Simulation summary

Ba4SnF10 in I4/m, electrons by r²SCAN + SOC → Seebeck coefficient at 900 K (doping 1e+18 per cm³) -743 μV/K, Seebeck coefficient at 900 K (doping 1e+19 per cm³) -544 μV/K, Seebeck coefficient at 900 K (doping 1e+20 per cm³) -346 μV/K, Seebeck coefficient at 900 K (doping 1e+21 per cm³) -146 μV/K